{"formula": "cubic BAs", "sg": "F4̄3m", "xc": "DFT (PBEsol)", "calculated Eg^dir [eV]": 3.262, "measured": "smallest direct gap 4.12 eV (298 K, ellipsometry)"}
{"formula": "TiSiO4", "sg": "Cmmm", "xc": "DFT (r2SCAN)", "calculated Eg^dir [eV]": 1.486}
{"formula": "BSb", "sg": "F4̄3m", "xc": "HSE06@PBE", "calculated Eg^dir [eV]": 3.566}
{"formula": "GaBAs₂", "sg": "R3m", "case": "+0.8% (0001) biaxial strain", "xc": "DFT (PBEsol)", "calculated Eg^dir [eV]": 0.285}